Simulation summary

We ran hybrid DFT (HSE06) on As2 Ge1 Mg1 in I4̄2d, No. 122 (at 0.5 GPa) and found that its calculated electronic band gap is 1.59 eV.

When Cd1 Ga4 Sb4 Se1 in R3m, No. 160 (-1.6% isotropic strain within the (0001) plane) is calculated with N12, the strain energy per atom is 5.685 meV atom⁻¹ and the half-trace of the in-plane stress tensor (compression negative) is -1.875 GPa.

We ran DFT (PBEsol) on Ag1 Cu1 in R3̄m, No. 166 ([0001] axis strained uniaxially by +1.5%) and found that its electronic DOS in a window of about ±0.2 eV centered on the Fermi energy is 0.285 states/eV per atom, its average Fermi velocity is 12.19 10⁵ m/s, its strain energy per atom is 1.893 meV atom⁻¹ and its stress along the uniaxial loading direction (positive for tension) is 2.748 GPa.

When In3Al2P3As2 in R3m is calculated with DFT (LDA) (remark: doubtful: it includes the strain energy of another functional's geometry), the formation energy is -0.32 eV per atom.

When As2 B4 In1 P3 in R3m, No. 160 is calculated with vdW-DF2, the volume per atom is 16.8 Å³ per atom.

When K2NiF4-type Sr₂MoO₄ ([001] axis strained uniaxially by -1%) is calculated with CHGNet 0.3.0 (machine-learned potential), the strain energy per atom is 0.456 meV atom⁻¹ and the stress along the uniaxial loading direction (positive for tension) is -0.952 GPa.

When C1 Gd2 N2 O2 in P3̄m1, No. 164 (-0.75% isotropic strain within the (0001) plane) is calculated with DFT (r2SCAN), the orientationally averaged effective hole mass (harmonic average) is 3.374 mₑ, the maximum site-projected spin moment is 6.911 μ_B, the strain energy per atom is 1.070 meV atom⁻¹ and the half-trace of the in-plane stress tensor (compression negative) is -1.589 GPa.

We ran GFN1-xTB (tight binding) on ZrMo2SnSe8 in P2/m (at 4 GPa) and found that its volume per atom is 19.4 Å³ per atom.

We ran DFT (PBEsol) on TiFeCoGa in F-43m and found that its electronic DOS in a window of about ±0.2 eV centered on the Fermi energy is 0.192 states/eV per atom, its average Fermi velocity is 2.351 10⁵ m/s, its Hill shear modulus is 124.3 GPa, its E_VRH is 312.7 GPa, its elastic stiffness c11 is 364.1 GPa and its elastic stiffness c12 is 141.2 GPa.

We ran DFT (PBEsol) on Ga1 Mg2 O6 Pd1 in R3, No. 146 and found that its formation energy is -1.64 eV per atom.

We ran GW (G₀W₀@HSE06) on SnBrI in Pnma (+1.5% biaxial strain in the (001) plane) and found that its calculated minimum vertical band gap is 3.667 eV.

When Ag2 Al1 Sb1 Te4 in C2, No. 5 is calculated with DFT (r2SCAN), the orientationally averaged effective hole mass (harmonic average) is 0.443 mₑ.